{"compound": "Li3TaO4", "space_group": "P2/c", "system": "Li and Ta on each other's sites, charge: 0", "method": "r2SCAN meta-GGA", "E_f (close antisite pair) [eV]": 1.70}
{"compound": "2H-aluminum nitride", "system": "Li_Al-B_Al", "method": "HSE06 hybrid DFT", "net magnetic moment of the defect with charge 0 [Bohr magnetons]": 2, "net magnetic moment of the defect with charge -1 [Bohr magnetons]": 1, "net magnetic moment of the defect with charge -2 [Bohr magnetons]": 0}
{"compound": "Sc2Te0.312Se2.688", "space_group": "Fddd", "system": "disordered solid solution", "method": "r2SCAN+rVV10", "average Sc–Te bond length [Å]": 2.87, "average Sc–Se bond length [Å]": 2.70}
{"compound": "SrMg2Bi2", "space_group": "P-3m1", "system": "Li_Mg", "method": "r2SCAN+rVV10 with HSE06 band edges", "acceptor ionization energy (0/−) [eV]": 0.02, "trap depth E_c − E_t (0/−) [eV]": 1.10}
{"compound": "SrWON2", "space_group": "P1", "system": "W on Sr's site, site 1a at 0.74 0.77 0.75", "method": "HSE06 hybrid DFT", "trap level E_t − E_v (4+/2+) [eV]": 1.08, "trap depth E_c − E_t (4+/2+) [eV]": 0.33}
{"compound": "zinc-blende ZnS", "space_group": "F-43m", "system": "Va_Zn-Na_Zn", "method": "HSE06 hybrid DFT", "remark": "Na_Zn–v_Zn can rearrange into a lower defect", "net magnetic moment of the defect with charge -1 [Bohr magnetons]": 0, "net magnetic moment of the defect with charge -3 [Bohr magnetons]": 0}
{"compound": "Ca2PdO4", "space_group": "Pbam", "system": "Va_Pd, Δμ from equilibrium with the host's decomposition products", "method": "r2SCAN with HSE06 band edges", "remark": "further charges may be stable", "charge-state +2 formation energy (E_F at the VB maximum) [eV]": 5.97, "charge-state +1 formation energy (E_F at the VB maximum) [eV]": 6.51, "charge-state 0 formation energy (E_F at the VB maximum) [eV]": 5.75, "charge-state -1 formation energy (E_F at the VB maximum) [eV]": 6.25, "charge-state -2 formation energy (E_F at the VB maximum) [eV]": 7.90, "charge-state -3 formation energy (E_F at the VB maximum) [eV]": 9.87}
{"compound": "RuGa3(100) surface", "space_group": "P42/mnm", "system": "terminated by 2 Ga over RuGa2, from the bulk band edges", "method": "HSE06 hybrid DFT", "conduction band minimum below the vacuum level [eV]": 3.7}
{"compound": "hexagonal perovskite Ba3LaRu2O9(0001) surface", "system": "terminated by a half layer of La over 3 O", "method": "r2SCAN meta-GGA", "m_loc of the uppermost Ru sites [Bohr magnetons]": 1.19}
{"compound": "Ag2MgInF7", "space_group": "Imma", "system": "(013) surface, ending in 2 F over F, from the bulk band edges", "method": "HSE06 hybrid DFT", "ionization potential (IP) [eV]": 7.8}
{"compound": "CuGaSnS4", "space_group": "I-4", "system": "(110) surface, ending in half a plane of GaS2 over CuSnS2, from the bulk band edges", "method": "HSE06 hybrid DFT", "ionization potential (IP) [eV]": 6.6}
{"compound": "gallium vanadate", "space_group": "C2/m", "system": "Mg_Ga", "method": "HSE06 hybrid DFT", "remark": "further charges may be stable", "trap level E_t − E_v (+/−) [eV]": 0.82, "trap depth E_c − E_t (+/−) [eV]": 2.89}
{"compound": "KInTe2(100) surface", "space_group": "I4/mcm", "system": "terminated by Te over KIn, from the bulk band edges", "method": "HSE06 hybrid DFT", "ionization potential (IP) [eV]": 5.8}
{"compound": "zircon-type scandium arsenate", "space_group": "I41/amd", "system": "Va_Sc", "method": "r2SCAN with HSE06 band edges", "remark": "further charges may be stable", "trap level E_t − E_v (+/−) [eV]": 1.34, "trap depth E_c − E_t (+/−) [eV]": 4.66, "trap level E_t − E_v (2−/3−) [eV]": 2.01, "trap depth E_c − E_t (2−/3−) [eV]": 3.99}
{"compound": "sphene (calcium titanium silicate)", "space_group": "C2/c", "system": "Va_O, atomic position 4e: 0, 0.07, 0.25", "method": "r2SCAN with HSE06 band edges", "remark": "further charges may be stable", "unpaired electron count at charge +2": 0.00, "unpaired electron count at charge +1": 1}
{"compound": "Sr2IrO4", "space_group": "I41/acd", "system": "dilute B solute on O's site", "method": "r2SCAN meta-GGA", "ΔH_soln (at solute saturation) [eV]": 6.22, "volume change [Å³ per solute atom]": 5.4}
{"compound": "WMoSe4", "space_group": "Cmm2", "method": "r2SCAN+rVV10", "depth of the monolayer conduction band minimum below the vacuum level [eV]": 3.87, "layer thickness z_max − z_min from atomic coordinates [Å]": 3.32, "interlayer distance in the bulk crystal [Å]": 6.66, "minimum interlayer atom–atom distance [Å]": 3.73}
{"compound": "Sr2Ti2Sb2OF2", "space_group": "I4/mmm", "method": "r2SCAN meta-GGA", "E_f [eV/atom]": -2.5}
{"compound": "barium disilicate(110) surface", "space_group": "Pnma", "system": "terminated by O over O and SiO, from the bulk band edges", "method": "r2SCAN meta-GGA", "conduction band minimum below the vacuum level [eV]": 2.1}
{"compound": "Cs2Ge2Se5(010) surface", "space_group": "C2/c", "system": "terminated by Se over 2 Se, from the bulk band edges", "method": "HSE06 hybrid DFT", "conduction band minimum below the vacuum level [eV]": 2.8}
{"compound": "Ge3Si13", "space_group": "P1", "system": "Va_Si^{0}, 1a position, fractional coordinates 0.88, 0.79, 0.98, silicon-rich environment", "method": "r2SCAN meta-GGA", "unrelaxed defect formation energy [eV]": 3.97, "total moment difference (final − initial) [Bohr magnetons]": 0.0}
{"compound": "ZnAl2Se4", "space_group": "I-4", "system": "Se vacancy", "method": "r2SCAN with HSE06 band edges", "zero-phonon line (ZPL) for electron capture at q = +2 [eV]": 1.74, "d_FC (electron capture, initial charge state +2) [eV]": 1.01, "average vibrational quantum for electron capture by a centre of charge +2 [meV]": 12, "lower-bound Huang-Rhys factor for capture of an electron by the defect with charge +2": 87.3, "classical activation energy for non-radiative electron capture by a centre of charge +2 [eV]": 0.13, "luminescence band maximum for radiative capture of an electron by the defect with charge +2 [eV]": 0.73}
{"compound": "4H-gallium selenide", "system": "Sb_Se, Wyckoff 2b, x = 1/3, y = 2/3, z = 0.61, at the chemical potential limit most favourable to the defect", "method": "r2SCAN+rVV10 with HSE06 band edges", "formation energy with the Fermi level at midgap [eV]": 0.71}
{"compound": "MgCdTe2", "space_group": "P-4m2", "system": "Cd_Te", "method": "DD-RSH-CAM", "remark": "further charges may be stable", "trap level E_t − E_v (2+/0) [eV]": 1.64, "trap depth E_c − E_t (2+/0) [eV]": 1.27, "acceptor ionization energy (0/−) [eV]": 2.72, "trap depth E_c − E_t (0/−) [eV]": 0.19, "trap level E_t − E_v (−/2−) [eV]": 2.85, "trap depth E_c − E_t (−/2−) [eV]": 0.05}